## 4H-silicon carbide, Cr-for-Si substitution, 4H polytype, hexagonal (h) Si site, neutral, 2 unpaired electrons, averaged over directions
r2SCAN + T-matrix and Boltzmann transport results
remark: this method missed its lab check; leaves out scattering by the defect's spin or reorientation
lattice thermal conductivity at 300 K for a defect concentration of 1 × 10¹⁷ cm⁻³: 428 W/m·K
lattice thermal conductivity at 300 K for a defect concentration of 1 × 10¹⁸ cm⁻³: 422 W/m·K
phonon contribution to the thermal conductivity at 300 K with 1 × 10¹⁹ defects per cm³: 377 W/m·K
phonon thermal conductivity at 300 K and a defect density of 1 × 10²⁰ cm⁻³: 248 W/m·K
300 K lattice thermal conductivity at a defect density of 1E21 cm-3: 119 W/m·K